We ran MS-B86bl on Sb substituting for Sn (8-fold site) in Rh5Sn3 (space group Cmmm) (1 in 12) and found that its near-Fermi-level density of states (DOS, window half-width ≈ 0.4 eV) is 0.457 states/eV per atom.
When Cu3 Ge2 La1 (space group No. 194) is calculated with vdW-DF3-opt1, the near-Fermi-level density of states (DOS, window half-width ≈ 0.4 eV) is 0.391 states/eV per atom.
When neutral V_Cu (site 4 of 5) in Cu14 In1 Zn1 (space group No. 123) (periodic cell with 32 atoms) is calculated with r²SCAN, the near-Fermi-level density of states (DOS, window half-width ≈ 0.4 eV) is 0.292 states/eV per atom.
When Al_Co in Co1 Rh1 W2 (space group No. 139) (on 1 of 8 sublattice sites) is calculated with BEEF-vdW, the near-Fermi-level density of states (DOS, window half-width ≈ 0.4 eV) is 0.665 states/eV per atom.
When Cu_Co (site 8 of 8) in Co8 Ir3 Rh5 (space group No. 156) (12.5% Cu doping) is calculated with rev-vdW-DF2, the near-Fermi-level density of states (DOS, window half-width ≈ 0.4 eV) is 1.188 states/eV per atom, the near-E_F spin polarization is -20.49 %, the total spin moment per cell is 13.03 Bohr magnetons and the largest local magnetic moment (spin contribution) is 1.764 Bohr magnetons.
When Re1 S4 Ta1 (space group No. 2) is calculated with optB88-vdW, the near-Fermi-level density of states (DOS, window half-width ≈ 0.4 eV) is 0.333 states/eV per atom.
We ran r²SCAN on Ba substituting for Sr in Sr2Ag4ZnSn3 (space group C222) (1 in 6) and found that its near-Fermi-level density of states (DOS, window half-width ≈ 0.4 eV) is 0.421 states/eV per atom.
When Ru_Fe in Fe1 Ga2 Ni1 (space group No. 123) (on 1 of 8 sublattice sites) is calculated with r2SCAN+rVV10, the near-Fermi-level density of states (DOS, window half-width ≈ 0.4 eV) is 0.480 states/eV per atom, the near-E_F spin polarization is -26.15 %, the total spin moment per cell is 14.95 Bohr magnetons and the largest local magnetic moment (spin contribution) is 2.572 Bohr magnetons.
We ran GGA-PBEsol on Mg_Ag (site 5 of 5) in Ag4 Cu1 (space group No. 123) (12.5% Mg doping) and found that its near-Fermi-level density of states (DOS, window half-width ≈ 0.4 eV) is 0.278 states/eV per atom.
We ran SCAN+rVV10 on diiron silicide (Fe₂Si) (space group No. 164) (remark: doubtful) and found that its near-Fermi-level density of states (DOS, window half-width ≈ 0.4 eV) is 0.345 states/eV per atom, its near-E_F spin polarization is 37.13 % and its largest local magnetic moment (spin contribution) is 2.759 Bohr magnetons.
When neutral Liᵢ in Hf1 Pt4 S2 Se8 (space group No. 164) (periodic cell with 45 atoms) is calculated with rVV10, the near-Fermi-level density of states (DOS, window half-width ≈ 0.4 eV) is 0.300 states/eV per atom.
We ran HSE on neutral V_La in Au1 La1 Si1 (space group No. 186) (periodic cell with 24 atoms) and found that its near-Fermi-level density of states (DOS, window half-width ≈ 0.4 eV) is 0.434 states/eV per atom.
When Pt3 Se8 Sn1 (space group No. 164) is calculated with r2SCAN+D3(BJ), the near-Fermi-level density of states (DOS, window half-width ≈ 0.4 eV) is 0.133 states/eV per atom.
We ran OFR2 on As1 Ga6 N3 P2 (space group No. 6) and found that its near-Fermi-level density of states (DOS, window half-width ≈ 0.4 eV) is 0.033 states/eV per atom.
We ran HSEsol on Mg_Ti (site 2 of 2) in D024 TiPd₃ (space group No. 194) (on 1 of 12 sublattice sites) and found that its near-Fermi-level density of states (DOS, window half-width ≈ 0.4 eV) is 0.129 states/eV per atom.
When Al_Ga (5-fold site) in Ga6 Tb1 (space group No. 125) (on 1 of 24 sublattice sites) is calculated with GGA-PBEsol, the near-Fermi-level density of states (DOS, window half-width ≈ 0.4 eV) is 1.087 states/eV per atom, the near-E_F spin polarization is -80.39 %, the total spin moment per cell is 23.54 Bohr magnetons and the largest local magnetic moment (spin contribution) is 5.856 Bohr magnetons.
We ran GGA-PBEsol on Sn_Al in Al1 Cu2 Se4 Zn1 (space group No. 121) (on 1 of 4 sublattice sites) and found that its near-Fermi-level density of states (DOS, window half-width ≈ 0.4 eV) is 0.433 states/eV per atom.
When Pt_Au in Au2 Ca5 Sn1 (space group No. 69) (on 1 of 8 sublattice sites) is calculated with HSEsol, the near-Fermi-level density of states (DOS, window half-width ≈ 0.4 eV) is 0.468 states/eV per atom.
When neutral V_Zn in Au2 Ni1 Zn1 (space group No. 123) (periodic cell with 32 atoms) is calculated with N12 (remark: doubtful), the near-Fermi-level density of states (DOS, window half-width ≈ 0.4 eV) is 0.473 states/eV per atom.
When Zr_Hf (site 1 of 2) in Hf2 N3 Ti1 (space group No. 11) (25% Zr doping) is calculated with N12-SX, the near-Fermi-level density of states (DOS, window half-width ≈ 0.4 eV) is 0.282 states/eV per atom.
When HfIrRhSn (space group I-4m2) is calculated with GGA-PBEsol (remark: doubtful: the average over energy may be far from the value at the Fermi level itself, and can even change the other way), the near-Fermi-level density of states (DOS, window half-width ≈ 0.4 eV) is 0.428 states/eV per atom.
When Ni substituting for Si in Sc4SiTe3 (space group I4/mmm) (1 in 4) is calculated with LDA, the near-Fermi-level density of states (DOS, window half-width ≈ 0.4 eV) is 0.476 states/eV per atom.
We ran LDA on Ba2 Ir1 Mn1 O6 (space group No. 225) and found that its near-Fermi-level density of states (DOS, window half-width ≈ 0.4 eV) is 0.659 states/eV per atom, its near-E_F spin polarization is 46.58 % and its largest local magnetic moment (spin contribution) is 3.165 Bohr magnetons.
When Cd_Ga in Ga1 Ru2 Sc4 Sn1 (space group No. 166) (on 1 of 4 sublattice sites) is calculated with rev-vdW-DF2, the near-Fermi-level density of states (DOS, window half-width ≈ 0.4 eV) is 0.532 states/eV per atom.